Simulation summary

| Compound | Space group | System | Theory | Remark | Result |
|---|---|---|---|---|---|
| isolated slab with 6 metal-atom layers built from bulk P21/c ZrO2 in the (001) orientation | - | NH substituted for O on both faces, 1 per face per 27 Å² cell | r2SCAN+rVV10 | not checked against measurements | mean cation Bader charge in cation layer 1 (counted from the surface, mean of both faces) 2.57 e; mean cation Bader charge in cation layer 2 (counted from the surface, mean of both faces) 2.67 e; mean cation Bader charge in cation layer 3 (counted from the surface, mean of both faces) 2.67 e |
| antimony cluster containing 2 atoms, supported on ruthenium(0001) | - | minimum-energy configuration found, non-reacted with the surface | r2SCAN+rVV10 | this method missed its lab check | binding energy per atom against isolated adatoms (positive if bound) 0.02 eV; energy to detach one atom as an isolated adatom 0.04 eV; binding energy per atom against free atoms (positive if bound) 4.73 eV |
| amorphous In2O3 | - | O atom (bonded to 4 In; to 3 In without the defect; 3.38 Å from the defect) at an O vacancy holding one H (charge -1; as H on metal; the missing O was bonded to 3 In; nearest metals In at 1.8 Å, In at 1.9 Å, In at 2.2 Å, In at 3.5 Å and In at 3.5 Å) | r2SCAN meta-GGA | such values missed their lab check; a learned potential made the glass; it may ionize in a larger cell; metals trap two of the electrons, and in HSE06 such forms are almost never as stable as charge +1; the sign means little, as η is near 1 | quadrupole coupling C_Q of ¹⁷O -2.34 MHz; field-gradient asymmetry η 0.90 |
| aqueous conversion of [Fe(C6H6O7)(H2O)4]⁺ (octahedral, sextet, ligand bound by 1 alcohol O and 1 carboxyl O, protonated at carboxyl O ×2) to [Fe(C6H7O7)(OH)(H2O)4]⁺ (octahedral, sextet, ligand bound by 1 carboxyl O, protonated at alcohol O and carboxyl O ×2) | - | balanced by liquid water; ligand, in any protonation state: citrate | ωB97M-V/SMD//B3LYP-D4 with 12 explicit outer waters and a learned potential's vibrations | not checked against measurements; unsure by about 10 kJ/mol | standard Gibbs energy change at 25 °C 17.0 kJ/mol |
| beta-gallium sesquioxide | C2/m, no. 12 | W substitutional on Ga (W_{Ga}), Ga site surrounded by 6 O atoms averaging 2.00 Å away, m_tot(q = +2) = 1 μB, m_tot(q = +1) = 2 μB | HSE06 hybrid DFT | - | mass-weighted displacement ΔQ between the charge states (+2/+1) 1.72 amu^½ Å; largest displacement of an atom between the charge states (+2/+1) 0.12 Å |
| cubic perovskite strontium titanium trioxide | - | Fe substitutional on Sr (Fe_{Sr}) | r2SCAN meta-GGA | - | distance from the Fe atom to its nearest neighbour, O (charge -1) 2.07 Å; displacement of the Fe atom from the lattice site (charge -1) 1.02 Å |
| O_i in a-In-Ga-Zn-O (In:Ga:Zn = 1:1:2) | - | at a site where it rests at charge 0 as a peroxide ion, with O bonded to Zn at 1.96 Å, In at 2.16 Å, and O bonded to Zn at 2.00 Å, Zn at 2.25 Å, Fermi level at the conduction band minimum, against ½O2 | HSE06 hybrid DFT | a learned potential made the glass; not checked against measurements, and a related check on crystals missed; a single hole may be bound too weakly; one site in one model | formation energy (charge -1) 0.54 eV |
| Co | P63/mmc | cleavage through a sheet of S on Co sites in the (0001) plane, 4.78 S per nm² or 1 per 4 primitive cells of the plane, neutral cell, cut between atomic planes 1.98 Å apart | DFT (PBEsol) | - | traction (at a rigid opening of 2.2 Å) 4.36 GPa |
| bare a-InGaZnO4 surface | - | C atom (bonded to 3 H and Si; C-Si 1.86 Å; one of 5 alike) of intact adsorbed SiMe3(NHSiMe3), surface coverage 0.86 nm⁻² | r2SCAN ΔSCF on r2SCAN+rVV10 geometries | not checked against measurements; one small patch, and a learned potential made the glass; a bond of the surface opens | core-level C 1s binding-energy shift (relative to C bonded to 3 H and Si in gaseous SiMe3(NHSiMe3)) 0.30 eV; initial-state part of the C 1s shift (relative to C bonded to 3 H and Si in gaseous SiMe3(NHSiMe3)) 1.40 eV; final-state (screening) part of the C 1s shift (relative to C bonded to 3 H and Si in gaseous SiMe3(NHSiMe3)) -1.10 eV |
| otherwise hydrogen-terminated Si(001) 2x1 surface with rebonded SB-type steps | - | reaction Ge2H6(g) → GeH3* + GeH3* (dissociative adsorption) at the two atoms of the upper terrace's last dimer (bare Si and bare Si), 4.73 nm² surface cell | HSE06-D3(BJ)//r2SCAN+rVV10 | not checked against measurements | adsorption energy before reaction (negative if bound) -0.54 eV; reaction energy (from the separated reactants to the product, at the best site found) -2.72 eV |
| cubic Cu (copper) | Fm-3m, no. 225 | step edge parallel to [010] between (100) terraces, non-reconstructed (701) vicinal slab, 1 ML step height, 12.5 Å terrace width | DFT (PBEsol) | - | lowering of the step energy by relaxation (per period) 58 meV; number of missing neighbours per period (within 3.03 Å, beyond the terraces') 2; step period 3.57 Å; step height 1.78 Å |
| wet-etch step in which aqueous H2PO4⁻ breaks the Si-O bond of the SiO2 cluster model Si(OH)2F-OSiH3 | - | with 3 extra explicit water molecules and 1 M etchant, via an associative route | LC-ωPBE-D3(BJ)/SMD//B3LYP-D4 | this method missed its lab check; in ωB97M-V/SMD it lies below a neighboring minimum, so is no barrier from that side | Gibbs energy of the second transition state relative to the separated reactants (H transfer, 25 °C) 35.3 kJ/mol |
| two-atom system of uncharged Br and Ir in free space | - | lowest potential curve found, separated-atom asymptote set to zero | scalar-relativistic ωB97M-V | not checked against measurements | interaction energy (0.35 Å apart) 9192.5 eV; interaction energy (0.4 Å apart) 6312.7 eV; interaction energy (0.45 Å apart) 4454.2 eV; interaction energy (0.5 Å apart) 3175.0 eV; interaction energy (0.6 Å apart) 1663.7 eV; interaction energy (0.7 Å apart) 940.2 eV |
| planar-constrained hexagonal h-ZnO with 8.33% of the cations replaced by Ca | - | relaxed lattice parameters and positions (zero stress), one Zn44Ca4O48 SQS, no configurational averaging | DFT-LDA | not checked against measurements | energy relative to the wurtzite phase 104.5 meV per formula unit |
| O2 adsorbate on NbSi2(10-12), Si-terminated | - | - | optB88-vdW//rev-vdW-DF2 | the same calculation in rev-vdW-DF2 missed its lab check; some starts fell apart, so it may be short-lived | adsorption energy (negative if bound) -2.72 eV; formation energy (against H2O(g) and H2(g)) 2.05 eV |
| decomposition of SiBr3CH3* into SiBr3* + CH3* on the Si-terminated (021) facet of TiSi2 in the C49 structure (cell axes a < c < b) | - | - | rev-vdW-DF2 | this method missed its lab check | activation barrier from the adsorbed reactant 1.64 eV; energy of the transition state relative to the gas-phase reactant 1.19 eV |